Computed values

Task: estimate the DFT (PBE) result for yttrium titanium nickel oxide (Y₂TiNiO₆) (P2₁/c) (remark: doubtful).
Answer: mean electron effective mass 1.32 electron masses

Q: What does PBE+D3(BJ) give for Bi1 Na1 S1 Se1 (Pmn2₁)?
A: The mean electron effective mass is 0.32 electron masses.

Q: What does r2SCAN meta-GGA give for scandium indium oxide (ScInO₃) (R3c)?
A: The mean electron effective mass is 0.40 electron masses.

Task: estimate the DFT (PBE) result for scandium gallium aluminum nitride (Sc₂GaAl₃N₆) (Cm).
Answer: mean electron effective mass 0.78 electron masses

Q: What does r2SCAN+D3(BJ) give for Bi1 S6 Sb3 (Cm)?
A: The mean electron effective mass is 0.31 electron masses.

Q: What does DFT (PBE) give for barium calcium molybdenum oxide (Ba₂CaMoO₆) (Fm3̄m) (remark: doubtful)?
A: The mean electron effective mass is 0.87 electron masses.

Q: What does DFT (PBEsol) give for MgZn4S5 (I-4)?
A: The mean electron effective mass is 0.19 electron masses.

Q: What does r2SCAN meta-GGA give for RbPb2AsBr2 (P-6m2)?
A: The mean electron effective mass is 0.18 electron masses.

Q: What does DFT (PBE) give for cesium rubidium gallium sulfide (CsRb₃Ga₄S₈) (C2)?
A: The mean electron effective mass is 0.33 electron masses.

Task: estimate the rSCAN result for barium strontium hafnium oxide (BaSrHf₂O₆) (Cmcm).
Answer: mean electron effective mass 0.53 electron masses

Q: What does rev-vdW-DF2 give for a freestanding sheet of As1 O4 P1 (Pnma) (1 layer)?
A: The mean electron effective mass is 1.67 electron masses.

Q: What does r2SCAN meta-GGA give for Mg3Cd2Be3S8 (Cmm2)?
A: The mean electron effective mass is 0.28 electron masses.

Q: What does DFT (PBE) give for indium aluminum oxide (InAl₃O₆) (Cm)?
A: The mean electron effective mass is 0.34 electron masses.

Q: What does rev-vdW-DF2 give for RbCdBr3 (Pm-3m)?
A: The mean electron effective mass is 0.15 electron masses.

Q: What does PBEsol+D3 give for 4H-stannic sulfide?
A: The mean electron effective mass is 0.34 electron masses.

Task: estimate the DFT (PBEsol) result for potassium sodium copper antimonide (K₄NaCuSb₂) (R3̄m).
Answer: mean electron effective mass 0.17 electron masses

Task: estimate the TPSS result for Ga1 In1 N6 Sc1 Y3 (Cm).
Answer: mean electron effective mass 0.30 electron masses

Task: estimate the DFT-LDA result for Br1 I1 O2 Sb2 (P4mm).
Answer: mean electron effective mass 0.33 electron masses

Q: What does PBE+D3(BJ) give for a freestanding sheet of beta-gallium monosulfide (P6₃/mmc) (2 layers)?
A: The mean electron effective mass is 0.52 electron masses.

Task: estimate the DFT (PBEsol) result for Al1 As2 In4 P3 (Cm).
Answer: mean electron effective mass 0.05 electron masses

Q: What does vdW-DF-C09 give for Bi4 Ge1 Sn1 Te8 (C2/m)?
A: The mean electron effective mass is 0.12 electron masses.

Task: estimate the DFT (PBE) result for scandium yttrium aluminum nitride (Sc₃Y₂AlN₆) (C2) (remark: doubtful).
Answer: mean electron effective mass 0.31 electron masses

Q: What does DFT (PBEsol) give for Br2 Cl3 K5 (Immm)?
A: The mean electron effective mass is 0.41 electron masses.

Task: estimate the DFT (PBE) result for Br2 Cs1 I4 Rb1 Sn1 (Cm).
Answer: mean electron effective mass 0.44 electron masses